formula, space group, theory, result
La3Ga4Ge, I4/mcm, r²SCAN, bare conduction-electron plasma energy Ep 2.81 eV; lowest principal unscreened plasma frequency 2.55 eV; lowest plasmon frequency 12.99 eV; solar absorptance of an opaque sample 44 %; visible light transmittance of a 10 nm film 27 %; hyperbolic spectral bandwidth Δ(ħω) 0.00 eV
Pd7GeSb2, I4/mmm, r²SCAN, bare conduction-electron plasma energy Ep 3.88 eV; lowest principal unscreened plasma frequency 3.77 eV; plasmonic figure of merit −ε′/ε″ at 633 nm 0.35; solar absorptance of an opaque sample 36 %; visible light transmittance of a 10 nm film 25 %; hyperbolic spectral bandwidth Δ(ħω) 0.00 eV